Simulation summary

- Fe2AlB2 (Cmmm), dilute Co solute: r²SCAN (remark: it replaces Fe; with a chemical potential of -0.69 eV for the replaced atom) heat of solution from its element -0.59 eV
- tetragonal samarium iridium silicide SmIr2Si2 (I4/mmm, tetragonal), dilute Sb solute: r²SCAN (remark: it replaces Si; with a chemical potential of -1.43 eV for the replaced atom) heat of solution from its element 0.47 eV